Simulation summary

A15 RhCr$_3$ (Pm-3n) by r2SCAN → a 4.586 Å, mass density 8.914 g/cm3, mean nearest-neighbour (NN) spacing 2.361 Å, mean nearest-neighbour (NN) distance of rhodium for a coordination number of 12 2.564 Å; vs experiment: a = 4.656 Å (β A15, annealed at 1200 °C)